First-principles data

[DFT-r2SCAN] trigonal SnZnNiMn6 in P3m1: volume = 15 Å3/atom
[DFT-r2SCAN] tetragonal aluminum oxyfluoride in P4/mmm: volume = 9 Å3/atom